Calculated properties

Formula & Case & Theory & Remark & Result \\
\hline
bare Ru(0001) & bis(cyclopentadienyl)dimethylhafnium adsorbed on a full inhibitor layer of 3-hexyne (bound by hexyne → C6H9* + ½ H2; 3.2 per nm²), 1.57 nm² cell & transition-state theory on r²SCAN+rVV10 & not checked against measurements; with estimated vibrations & Arrhenius activation energy of molecular desorption at 250 °C 0.57 eV; log10 of the prefactor of molecular desorption in s⁻¹ at 250 °C 17.8; log10(k$_{des}$/s⁻¹) for molecular desorption at 150 °C 11.0; log10(k$_{des}$/s⁻¹) for molecular desorption at 250 °C 12.3 \\
clean distorted cubic-phase TaN(100) & aniline adsorbed, 1.54 nm² cell & transition-state theory on rev-vdW-DF2//r²SCAN+rVV10 & not checked against measurements; a structure isn't fully relaxed; its electronic state is in doubt; the ideal slab's distortion is peculiar to this cell & Arrhenius activation energy of molecular desorption at 250 °C 2.11 eV; log10(k$_{des}$/s⁻¹) for molecular desorption at 150 °C -6.1; log10(k$_{des}$/s⁻¹) for molecular desorption at 250 °C -1.2; log10(k$_{des}$/s⁻¹) for molecular desorption at 350 °C 2.0; log10(k$_{des}$/s⁻¹) for molecular desorption at 450 °C 4.3 \\
wurtzite CoO(0001) with 5.7 bridging OH per nm² (a model of cobalt's native oxide) & tricarbonyl(trimethylenemethane)ruthenium adsorbed on a full inhibitor layer of aniline (bound by aniline + OH* → C6H6N* + H2O; 3.6 per nm²), less one molecule per cell,, 1.40 nm² cell & transition-state theory on r²SCAN+rVV10 & not checked against measurements; with estimated vibrations & Arrhenius activation energy of molecular desorption at 250 °C 0.58 eV; log10 of the prefactor of molecular desorption in s⁻¹ at 250 °C 17.6; log10(k$_{des}$/s⁻¹) for molecular desorption at 150 °C 10.7; log10(k$_{des}$/s⁻¹) for molecular desorption at 250 °C 12.0; log10(k$_{des}$/s⁻¹) for molecular desorption at 350 °C 12.9 \\
clean (100) surface of TiN & bis(N,N'-diisopropylacetamidinato)cobalt adsorbed, 1.78 nm² cell & transition-state theory on r²SCAN+rVV10 & not checked against measurements; the adsorbed molecule has a nearly broken bond & Arrhenius activation energy of molecular desorption at 250 °C 2.91 eV; log10 of the prefactor of molecular desorption in s⁻¹ at 250 °C 23.5; log10(k$_{des}$/s⁻¹) for molecular desorption at 150 °C -11.2; log10(k$_{des}$/s⁻¹) for molecular desorption at 250 °C -4.5; log10(k$_{des}$/s⁻¹) for molecular desorption at 350 °C 0.0; log10(k$_{des}$/s⁻¹) for molecular desorption at 450 °C 3.2 \\
amorphous TiO$_2$ with 4.1×10¹⁴ OH/cm² & TiCl4 adsorbed on a full inhibitor layer of acetylacetone (enol) (bound by Hacac + OH* → C5H7O2* + H2O; 2.0 per nm²), 1.46 nm² cell & transition-state theory on ωB97M-V//r²SCAN+rVV10 & not checked against measurements; one patch of a glass that a learned potential made; with estimated vibrations & Arrhenius activation energy of molecular desorption at 250 °C 1.25 eV; log10(k$_{des}$/s⁻¹) for molecular desorption at 150 °C 2.7; log10(k$_{des}$/s⁻¹) for molecular desorption at 250 °C 5.5; log10(k$_{des}$/s⁻¹) for molecular desorption at 350 °C 7.5 \\
hexagonal La$_2$O$_3$(0001) surface with a hydroxyl density of 10.0 OH/nm² & MoO2Cl2 adsorbed on a full inhibitor layer of aniline (bound by aniline + OH* → C6H6N* + H2O; 3.3 per nm²), 1.20 nm² cell & transition-state theory on r²SCAN+rVV10 & not checked against measurements; the slab has a lower form; the surface has many forms, and lower ones may exist; with estimated vibrations & Arrhenius activation energy of molecular desorption at 400 °C 0.66 eV; log10 of the prefactor of molecular desorption in s⁻¹ at 400 °C 16.4; log10(k$_{des}$/s⁻¹) for molecular desorption at 250 °C 10.0; log10(k$_{des}$/s⁻¹) for molecular desorption at 400 °C 11.5; log10(k$_{des}$/s⁻¹) for molecular desorption at 550 °C 12.4 \\
amorphous Al$_2$O$_3$ with 7.2×10¹⁴ OH/cm² & WOCl4 adsorbed on a full inhibitor layer of (dimethylamino)trimethylsilane (bound by SiMe3(NMe2) + H* → SiC3H9* + C2H7N; 2.7 per nm²), less one molecule per cell,, 1.11 nm² cell & transition-state theory on optB88-vdW//r²SCAN+rVV10 & not checked against measurements; one patch of a glass that a learned potential made; the adsorbed precursor has a lower state, perhaps behind a barrier; the slab has a lower form; with estimated vibrations & Arrhenius activation energy of molecular desorption at 400 °C 1.44 eV; log10(k$_{des}$/s⁻¹) for molecular desorption at 250 °C 3.8; log10(k$_{des}$/s⁻¹) for molecular desorption at 400 °C 6.9; log10(k$_{des}$/s⁻¹) for molecular desorption at 550 °C 8.9 \\
amorphous SiO$_2$ dried to 1.4 free OH per nm², with strained Si atoms exposed & bis(ethylcyclopentadienyl)ruthenium adsorbed on a full inhibitor layer of butanethiol (bound by BuSH → C4H9S* + H*; 0.7 per nm²), 1.45 nm² cell & transition-state theory on r²SCAN+rVV10 & not checked against measurements; one patch of a glass that a learned potential made; the slab has a lower form; with estimated vibrations & Arrhenius activation energy of molecular desorption at 250 °C 0.87 eV; log10 of the prefactor of molecular desorption in s⁻¹ at 250 °C 18.2; log10(k$_{des}$/s⁻¹) for molecular desorption at 150 °C 7.9; log10(k$_{des}$/s⁻¹) for molecular desorption at 250 °C 9.9; log10(k$_{des}$/s⁻¹) for molecular desorption at 350 °C 11.2 \\